First-principles data

compound & functional & minimum bond length from adsorbed-species molybdenum to surface silicon [Å] & shortest Mo(adsorbate)–Mo(surface) bond length [Å] & minimum bond length from adsorbed-species hydrogen to surface molybdenum [Å] & minimum bond length from adsorbed-species nitrogen to surface molybdenum [Å] & longest C–C bond in the adsorbed species [Å] & longest Mo–N bond in the adsorbed species [Å] \\
\hline
Mo((CH3)3CN)(N(CH3)2)2 adsorbed on Mo/Si-terminated tetragonal MoSi2(110) & rev-vdW-DF2 & 2.39 & 3.03 & 2.11 & 2.26 & 1.54 & 2.15 \\